DFT results

When the band of the symmetric Si-Cl stretch of Cl bonded to Si (mixed with the motion of the slab's own bonds; skeletal bend at Si bonded to three Cl and O; one mode per cell) at the reacting site after the step O-H* + SiCl4 → O-SiCl3* + HCl on amorphous SiO<sub>2</sub> slab bearing 4.1 OH per square nanometer of surface (1.5 nm² surface cell) is calculated with PBEsol (remark: not checked against measurements; one small patch, and a learned potential made the glass; the product may have lower forms; less sure, as it couples to atoms that were held; rough, from few k-points), the I<sub>IR</sub> per cell (in-plane, x + y) is 77 km/mol. When the band of the Si-C stretch of CH3 bonded to Si (mixed with the rock of CH3 bonded to Si; 2 modes per cell) at the reacting site after the step O-H* + SiMe2(NMe2)2 → O-SiMe2(NMe2)* + HNMe2 on hydroxylated m-HfO<sub>2</sub>(-111) (2.3 terminal OH and 2.3 μ-OH per nm²) (1.3 nm² surface cell) is calculated with PBEsol (remark: not checked against measurements; the product may have lower forms; rough, from few k-points), the I<sub>IR</sub> per cell (in-plane, x + y) is 61 km/mol.